[r2SCAN meta-GGA] pyrite-type RhTe2 (remark: metallic, and in good metals electrons carry most of the heat): carrier thermal conductivity at 300 K according to the Wiedemann–Franz law = 16 W m-1 K-1, Pugh ratio (K/G) = 1.87, compressional wave velocity = 4.52 km s⁻¹, transverse wave speed cT = 2.52 km s⁻¹, average elastic wave velocity vm = 2.81 km s⁻¹, Debye temperature (ΘD) = 295 K, theoretical minimum κL = 0.66 W m-1 K-1
[r2SCAN meta-GGA] LaCoRuB2 [I-4m2] (remark: metallic, and in good metals electrons carry most of the heat): carrier thermal conductivity at 300 K according to the Wiedemann–Franz law = 26 W m-1 K-1, Pugh ratio (K/G) = 1.96, compressional wave velocity = 5.51 km s⁻¹, transverse wave speed cT = 3.04 km s⁻¹, average elastic wave velocity vm = 3.39 km s⁻¹, Debye temperature (ΘD) = 413 K, theoretical minimum κL = 1.1 W m-1 K-1
[r2SCAN meta-GGA] Li2PdAl [F-43m] (remark: metallic, and in good metals electrons carry most of the heat): carrier thermal conductivity at 300 K according to the Wiedemann–Franz law = 97 W m-1 K-1, Pugh ratio (K/G) = 2.25, compressional wave velocity = 5.16 km s⁻¹, transverse wave speed cT = 2.72 km s⁻¹, average elastic wave velocity vm = 3.04 km s⁻¹, Debye temperature (ΘD) = 377 K, theoretical minimum κL = 1.0 W m-1 K-1
[r2SCAN meta-GGA] Cu2YSi2 [I4/mmm, tetragonal] (remark: metallic, and in good metals electrons carry most of the heat): carrier thermal conductivity at 300 K according to the Wiedemann–Franz law = 74 W m-1 K-1, Pugh ratio (K/G) = 1.57, compressional wave velocity = 6.31 km s⁻¹, transverse wave speed cT = 3.70 km s⁻¹, average elastic wave velocity vm = 4.11 km s⁻¹, Debye temperature (ΘD) = 490 K, theoretical minimum κL = 1.2 W m-1 K-1
[r2SCAN meta-GGA] MoRu3 [Pmmn] (remark: metallic, and in good metals electrons carry most of the heat): carrier thermal conductivity at 300 K according to the Wiedemann–Franz law = 33 W m-1 K-1, Pugh ratio (K/G) = 1.87, compressional wave velocity = 6.80 km s⁻¹, transverse wave speed cT = 3.80 km s⁻¹, average elastic wave velocity vm = 4.23 km s⁻¹, Debye temperature (ΘD) = 523 K, theoretical minimum κL = 1.4 W m-1 K-1
[r2SCAN meta-GGA] RhZrMg [P4/nmm, tetragonal] (remark: metallic, and in good metals electrons carry most of the heat): carrier thermal conductivity at 300 K according to the Wiedemann–Franz law = 30 W m-1 K-1, Pugh ratio (K/G) = 1.66, compressional wave velocity = 4.96 km s⁻¹, transverse wave speed cT = 2.87 km s⁻¹, average elastic wave velocity vm = 3.18 km s⁻¹, Debye temperature (ΘD) = 360 K, theoretical minimum κL = 0.86 W m-1 K-1
[r2SCAN meta-GGA] InSc2C [R-3m, rhombohedral] (remark: metallic, and in good metals electrons carry most of the heat): carrier thermal conductivity at 300 K according to the Wiedemann–Franz law = 36 W m-1 K-1, Pugh ratio (K/G) = 1.68, compressional wave velocity = 5.74 km s⁻¹, transverse wave speed cT = 3.31 km s⁻¹, average elastic wave velocity vm = 3.68 km s⁻¹, Debye temperature (ΘD) = 414 K, theoretical minimum κL = 0.98 W m-1 K-1
[r2SCAN meta-GGA] CuLaCaSi3 [Fmmm, orthorhombic] (remark: metallic, and in good metals electrons carry most of the heat): carrier thermal conductivity at 300 K according to the Wiedemann–Franz law = 16 W m-1 K-1, Pugh ratio (K/G) = 1.37, compressional wave velocity = 6.16 km s⁻¹, transverse wave speed cT = 3.74 km s⁻¹, average elastic wave velocity vm = 4.14 km s⁻¹, Debye temperature (ΘD) = 447 K, theoretical minimum κL = 1.0 W m-1 K-1